Calculated properties

With DFT-r2SCAN, we obtain for SnMgH₆ (P312) a Debye characteristic temperature from elastic data of 453.9 K.